La on Zr's site next to interstitial H in monoclinic ZrO2 in P21/c (charge -1, spin 1/2, about C1 symmetry, nucleus: Zr with 7 O at 2.04 to 2.26 Å, 3.34 Å from the atom with the most spin) was studied in DD-PBE0 on HSE06 geometries (remark: hardly checked against measurements for such a metal; this charge is never the stable one; much of the isotropic part may be the PAW potential's error; the isotropic part is numerically unsure by about 3 MHz; the orbital term is left out, and may be large; the isotropic part lacks core polarization), where its ⁹¹Zr isotropic hyperfine coupling constant equals 10.4 MHz.
Within r2SCAN+rVV10, the band of the O-H stretch of weakly hydrogen-bonded OH bonded to Ge and Hf (one mode per cell) at the reacting site after the step O-H* + HfCl4 → O-HfCl3* + HCl on (OH + H)/Ge(100)-(2×1) with one pair on every dimer and all pairs oriented alike along the row (cell area 1.3 nm²) (remark: not checked against measurements; the product may have lower forms) is found to have an infrared intensity I_⊥ (per cell, field perpendicular to the surface plane) of 23 km/mol.
The etch step (*O)2SiF2 + Cl2(g) → (*O)SiClF2 + *OCl (Cl2 breaking the Si-O back bond; once the site has reacted with 1 HF) on α-quartz SiO2(10-10) with a vicinal silanol density of 7.6 nm⁻² (1.31 nm² surface cell) was studied in RPBE//r2SCAN+rVV10 (remark: r2SCAN+rVV10 missed its lab check on barriers; a lower path may exist), where its E(TS) − E(adsorbed reactants) equals 2.95 eV, its transition state energy E_TS referenced to the free reactants equals 3.09 eV, its reverse barrier equals 0.43 eV and its overall energy barrier (largest rise from any state to a later one) equals 3.09 eV.
the C11b WSi2(110)/C11b WSi2(110) contact with 7 atomic layers of N-terminated B1 TaN(111) inserted at the interface (stack listed bottom to top, 3:7:3 surface unit cells, maximum strain 3.4%, twist between close-packed rows of successive crystals 19° then 19°) was studied in LAK + Landauer transport (remark: the same calculation in r2SCAN missed its lab check on sharp joins of pure metals; an idealized interface; a layer is distorted or partly rebuilt; sensitive to the cell, as the crystal has few channels), where its RA equals 44.1 fΩ m² and its area-normalised Landauer conductance, G/A equals 0.01933 ×10¹⁵ S/m².
Within r2SCAN on HSE06 geometries, a defect pair of a strontium dopant on a hafnium site and a copper interstitial in monoclinic hafnium oxide (charge +2, spin 1/2, about C1 symmetry, nucleus: Hf with 7 O at 2.01 to 2.33 Å, 2.08 Å from the atom with the most spin) is found to have a net unpaired spin inside the atomic Voronoi polyhedron of -0.012 electrons.
Iodine hopping between interstitial positions in molybdenum in Im-3m was studied in PBEsol on rescaled r2SCAN geometries (remark: not checked against measurements; the small cell strains the interstitial, raising its energy; the small cell strains the saddle, raising its energy), where its migration energy for three-dimensional diffusion excluding zero-point energy equals 0.58 eV and its migration energy E_m for three-dimensional diffusion including r2SCAN ZPE equals 0.57 eV.
the reaction Ti(CH3)2Cp2* → Ti(CH3)Cp2* + CH3* on Si-terminated C54-TiSi2(111) precovered with 2.8 (Cp) per nm² (surface cell area 1.82 nm²) was studied in harmonic transition-state theory on RPBE//rev-vdW-DF2 (remark: any barrier to entering the layer is left out; no saddle, and the path may rise further; may be too fast, as any rise to the separated fragments isn't counted), where its log10 of the reactive uptake coefficient at 300 °C, excluding site blocking by the layer equals -14.7.
Within rev-vdW-DF2 on r2SCAN+rVV10 geometries, the reaction La-O + CH3OH → La-OCH3 + H-O of one molecule with one La-O bond in a-La2Si2O7 (for a single typical 2.74 Å bond, target La 7-fold coordinated by O, leaving O 4-fold by La at 94°, 105° and 133° to the bond) (remark: the same calculation in r2SCAN+rVV10 missed its lab check on reaction energies; a learned potential made the glass; other bonds change too; the search is unsure in glasses with a metal) is found to have a reaction energy relative to the gas-phase molecule and the pristine glass (negative = exothermic) of 0.89 eV.